DFT results

| Formula | Symmetry | System | Method | Remark | Result |
|---|---|---|---|---|---|
| the reaction SiClI2* → SiClI* + I* on Mo/Si-terminated tetragonal MoSi2(110) | - | - | rev-vdW-DF2 | not checked against measurements | reaction energy (each species adsorbed separately) 0.20 eV |
| bare α-quartz SiO2(0001), closed by siloxane bridges | - | etch step (*O)4Si + H2O(g) → (*O)3Si(OH) + *OH (H2O breaking the Si-O back bond), 1.44 nm² surface cell | transition-state theory on HSE06-D3(BJ)//r2SCAN+rVV10 with a ωB97M-V cluster correction | r2SCAN+rVV10 missed its lab check on barriers; a higher saddle may lie on the way | log10 of the rate of crossing the barrier in s⁻¹ (from the gas at 1 Torr, per free site, 25 °C) -38.5; log10 of the rate of crossing the barrier in s⁻¹ (from the gas at 1 Torr, per free site, 250 °C) -21.4; log10 of the rate of crossing the barrier in s⁻¹ (from the gas at 1 Torr, per free site, 600 °C) -12.2; log10 of the rate constant of crossing the barrier in s⁻¹ (from the adsorbed state, 25 °C) -32.7; log10 of the rate constant of crossing the barrier in s⁻¹ (from the adsorbed state, 250 °C) -14.8 |
| gas-phase reaction SiCl3(NEt2) → SiCl3(NHEt) + C2H4 | - | - | r2SCAN-D4//PBE0-D3(BJ) | not checked against measurements | activation enthalpy at 298 K (one step) 279.6 kJ/mol |
| Mo-doped Rh(111) (one substitutional dopant, site 4.3 Å below the surface) | - | - | r2SCAN+rVV10 on rescaled rev-vdW-DF2 geometries | the same calculation in rev-vdW-DF2 missed its lab check on pure metals; the slab may have a lower magnetic state | substitution energy (Mo taken from solid Mo, Rh returned to solid Rh) -1.03 eV |
| tetragonal zirconium oxide | - | Sc atom occupying a Zr lattice site, chemical potentials referenced to the elemental phases | rev-vdW-DF2 with HSE06 band edges | not checked against measurements | formation energy with Fermi level in mid gap 0.73 eV; most stable charge with Fermi level in mid gap -1 e |
| indium gallium oxide (amorphous, 2 In per 1 Ga) | - | In atom (neighbours O at 2.09, 2.10, 2.10, 2.18 and 2.24 Å; nearest metal Ga at 3.06 Å; 2.33 Å from the defect) at an O vacancy (charge +1; the missing O was bonded to 3 In; nearest metals In at 1.9 Å, In at 2.1 Å, In at 2.3 Å, In at 3.4 Å and In at 3.4 Å) | LAK on r2SCAN geometries | not checked against measurements; a learned potential made the glass; the isotropic part lacks core polarization; this form is never the stable one in HSE06 | isotropic ¹¹⁵In hyperfine coupling 47.2 MHz; principal ¹¹⁵In hyperfine value (smallest in size) 44.7 MHz; principal ¹¹⁵In hyperfine value (middle in size) 46.0 MHz; principal ¹¹⁵In hyperfine value (largest in size) 50.9 MHz |
| adsorbed tungsten cluster of 5 atoms on single-layer WSe2 | - | lowest-energy structure found, unreacted with the surface | PBEsol | the same calculation in r2SCAN+rVV10 missed its lab check | energy per atom relative to the bulk metal 3.71 eV; binding energy per atom against free atoms (positive if bound) 5.44 eV |
| one I atom filling a single Rh vacancy 0.2 Å beneath the Al/Rh-terminated (110) facet of RhAl | - | relaxed I position: off-site | rev-vdW-DF2 | - | height of I above the clean surface's top atoms 1.90 Å; displacement of I from the lattice site 2.38 Å; distance from I to the nearest Rh 2.75 Å; distance from I to the nearest Al 2.94 Å; Bader charge of I -0.48 e; largest displacement of a host atom 0.10 Å |
| Ru(0001) slab with an ordered (2×2) overlayer of O adatoms in threefold hcp positions (¼ monolayer) | - | surface Ru atom (bonded to H and 9 Ru; 1.2 Å below the adsorbate-free surface's top heavy atom; one of 3 alike) beside intact adsorbed AlEt3, at a coverage of 0.99/nm² | RPBE ΔSCF on r2SCAN+rVV10 geometries | its lab check passed, but had no case like this | core-level Ru 3d5/2 binding energy (from the Fermi level, calibrated to one measured line) 279.60 eV; core-level Ru 3d5/2 binding-energy shift (relative to the substrate's own line) -0.40 eV |
| clean (0001) surface of cobalt | - | reaction MoCl5 → MoCl4* + Cl* at a full inhibitor layer of acetylacetone (enol) (bound by Hacac → C5H7O2* + ½ H2; 2.7 per nm²), 1.47 nm² surface unit cell, gas-phase pressure of 10 Pa | transition-state theory on r2SCAN+rVV10 | not checked against measurements; a product has no bond to the surface, and might desorb; each molecule is taken to wait as the bound ion; from a constrained structure, not a true saddle; the adsorbed precursor is ionized, so this holds only at about one per cell; the product can fall back, so it assumes a further step that takes 1 s; the top may be a constrained point on the way into the layer; with estimated vibrations | log10 of the net rate per site in s⁻¹, ignoring competing reactions (250 °C) -3.7; log10 of the net rate per site in s⁻¹, ignoring competing reactions (400 °C) -3.1; log10 of the net rate per site in s⁻¹, ignoring competing reactions (550 °C) -3.7 |
| HfO2 | Pca21 | N on O's site, on the 4a site with 3 Hf + 1 O neighbours at a mean 2.21 Å, with the pure elements as reservoirs | HSE06 | an unsure finite-size correction; not checked against measurements | formation energy with Fermi level at valence band top (charge +5) -0.59 eV |
| the reaction BH3* → BH2* + H* on Mo(110) | - | - | optB88-vdW//rev-vdW-DF2 | the same calculation in rev-vdW-DF2 missed its lab check | activation barrier from the adsorbed reactant 0.42 eV; energy of the transition state relative to the gas-phase reactant -2.39 eV |
| aluminium arsenide (AlAs) | F-43m | Tl substituting for Al at the (110) antiphase boundary, laterally displaced from the ideal structure, net charge 0 e (e > 0) | r2SCAN | not checked against measurements; the reference site may not be converged | segregation energy (on the site nearest the fault plane, negative if bound) -0.643 eV |
| the gas-phase dissociative electron attachment e⁻ + CF3NO → CF2NO + F⁻ | - | parent molecule: trifluoronitrosomethane | r2SCAN-D4//ωB97X-D3(BJ) | not checked against measurements | thermochemical threshold energy at 0 K 0.68 eV |
| the aqueous cleavage of the Si-O bond of SiF3-OSi(OH)3 (a cluster model of SiO2) by acid hydrolysis with H3O⁺ | - | 3 further explicit waters, etchant at 1 mol/L, associative path | PBE0-D3(BJ)/SMD//B3LYP-D4 | this method missed its lab check; probably too high, as the hydronium must stay beside the bond | Gibbs energy of the third intermediate relative to the separated reactants (adduct, 25 °C) 59.4 kJ/mol; Gibbs energy of the fourth transition state relative to the separated reactants (Si-O breaks, 25 °C) 68.4 kJ/mol; Gibbs energy of the product complex relative to the separated reactants (25 °C) 45.6 kJ/mol |
| rhenium (Re) | P63/mmc | extrinsic stacking fault (ESF) on (0001) | PBEsol on r2SCAN geometries | not checked against measurements | fault energy 376 mJ/m² |
| SiHCl3 adsorbed on bare α-Al2O3(0001) | - | coverage 0.73 per nm², reacted: split into SiHCl2 (on Al and O) and Cl (on Al), 1 Si-Cl bond opened | ωB97M-V//r2SCAN+rVV10 | not checked against measurements; other products may be lower | reactive adsorption energy from the gas (negative if exothermic) -2.09 eV |
| amorphous InGaZnO_x (In/Ga/Zn molar ratio 1/3/2) | - | O atom (bonded to 2 In and 2 Ga; to 2 In and 1 Ga without the defect; 3.95 Å from the defect) at interstitial H (charge -1; as a hydroxyl; nearest metals Zn at 2.4 Å, In at 2.7 Å, In at 2.8 Å, Ga at 2.8 Å and Ga at 3.0 Å) | r2SCAN | such values missed their lab check; a learned potential made the glass; it may ionize in a larger cell; metals trap two of the electrons, and in HSE06 such forms are almost never as stable as charge +1 | quadrupole coupling C_Q of ¹⁷O -2.63 MHz; field-gradient asymmetry η 0.27 |
| aqueous cleavage of the Si-O bond of Si(OSiH3)2(CH3)-OSiH3 (a cluster model of a low-k organosilicate) by water (helped by F⁻) | - | 3 additional explicit water molecules, 1 M etchant, associative mechanism | ωB97M-V/SMD//B3LYP-D4 | this method missed its lab check | electronic energy of the reactant complex relative to the separated reactants -32.7 kJ/mol; electronic energy of the first transition state relative to the separated reactants (Si-O forms) -6.6 kJ/mol; electronic energy of the intermediate relative to the separated reactants (adduct) -8.6 kJ/mol; electronic energy of the second transition state relative to the separated reactants (Si-O breaks and H transfer) 34.4 kJ/mol; electronic energy of the product complex relative to the separated reactants -42.5 kJ/mol |
| monoclinic-phase HfO2(010) capacitor with Mo(110) electrodes and 5.6 excess O atoms per nm² | - | model's 5 O atoms bonded to two Hf and one Mo in the monoclinic HfO2(010) in a stack | PBEsol on r2SCAN geometries | atoms' shifts narrowly missed their lab check; one small model of the interface; the shift's zero is unsure by a few tenths of an eV | mean initial-state O 1s binding-energy shift (relative to the mean line 3 to 5.5 Å from the metal in the monoclinic HfO2(010)) -0.28 eV; lowest initial-state O 1s binding-energy shift (relative to the mean line 3 to 5.5 Å from the metal in the monoclinic HfO2(010)) -0.48 eV; highest initial-state O 1s binding-energy shift (relative to the mean line 3 to 5.5 Å from the metal in the monoclinic HfO2(010)) -0.05 eV |
| the reaction BHOC(CH3)(CHC(CH3)(O))* → BOC(CH3)(CHC(CH3)(O))* + H* on Ir(211) | - | - | r2SCAN+rVV10//rev-vdW-DF2 | not checked against measurements | reaction energy (each species adsorbed separately) -1.22 eV |
| ferroelectric LN | - | Ti interstitial | r2SCAN | this charge state isn't settled | Bader charge of the Ti atom (defect charge +2) 1.98 e |
| Al(CH3)F2 adsorbate on γ-phase TiAl(110) with Al termination | - | - | optB88-vdW//rev-vdW-DF2 | the same calculation in rev-vdW-DF2 missed its lab check on binding energies | harmonic free energy of adsorption at 10 Pa (200 °C) -0.60 eV; harmonic free energy of adsorption at 10 Pa (300 °C) -0.34 eV; harmonic free energy of adsorption at 10 Pa (400 °C) -0.08 eV |
| gas-phase reaction Co(iPr-amd)2 + NH3 → Co(NH2)(iPr-amd) + HiPr-amd | - | iPr-amd: N,N'-diisopropylacetamidinato | ωB97M-V//PBE0-D3(BJ) | not checked against measurements; the saddle lies below the separated products; the reactants first form a complex; the barrier from the reactants' complex may be much higher | activation enthalpy at 298 K (one step, from separated reactants) -10.0 kJ/mol; Gibbs energy of activation at 298 K and 1 bar (one step, from separated reactants) 42 kJ/mol; Gibbs energy of activation at 500 K and 1 bar (one step, from separated reactants) 76 kJ/mol; Gibbs energy of activation at 700 K and 1 bar (one step, from separated reactants) 110 kJ/mol |